DFT results

MnAu5 (Amm2); DFT (PBEsol) (remark: not the ground state); length of lattice vector a: 4.706 Å; b: 2.919 Å; lattice constant c: 14.54 Å; theoretical density: 17.29 g/cm^3; mean nearest-neighbour distance: 2.788 Å